{"formula": "BaCdO2", "sg": "P3121", "xc": "r2SCAN", "electron band mass [mₑ]": 0.42}
{"formula": "RaTe2", "sg": "No. 15", "xc": "LAK", "electron band mass [mₑ]": 0.17}
{"formula": "Ba2AgCuTe2F2", "sg": "No. 115", "xc": "LDA", "electron band mass [mₑ]": 0.33}
{"formula": "Zn2Ge2P3Sb", "sg": "C2", "xc": "LDA", "remark": "doubtful", "electron band mass [mₑ]": 0.08}
{"formula": "ordered Ga0.625Sc0.375N", "sg": "No. 156", "xc": "r2SCAN", "electron band mass [mₑ]": 0.25}
{"formula": "Zr2SnS3Se3", "sg": "No. 156", "xc": "r2SCAN", "electron band mass [mₑ]": 0.47}
{"formula": "CsAgO2", "sg": "No. 47", "xc": "r2SCAN", "electron band mass [mₑ]": 0.88}
{"formula": "Rb2TeBr4", "sg": "No. 139", "xc": "r2SCAN+SOC", "electron band mass [mₑ]": 0.72}
{"formula": "ordered AlP0.8As0.2", "sg": "No. 119", "xc": "PBEsol", "remark": "doubtful", "electron band mass [mₑ]": 0.34}
{"formula": "HgGa4Sb4S", "sg": "No. 160", "xc": "HSE06", "electron band mass [mₑ]": 0.04}
{"formula": "Mg2Ge2PAs3", "sg": "C2", "xc": "LMBJ", "electron band mass [mₑ]": 0.17}
{"formula": "Li2LaAlO4", "sg": "No. 121", "xc": "LDA", "electron band mass [mₑ]": 0.89}